Simulation summary

Crystal, Symmetry, Theory, Result
orthorhombic Rh₂InSn₂Sb, #42, r²SCAN, atomic volume 19.7 Å³/atom
monoclinic Zn₂Ga₂S₅, #4, r²SCAN, calculated density 3.82 g/cm³; formation energy ΔEcp relative to the most competing phases 13 meV per atom; cohesive energy Ec 3.50 eV/atom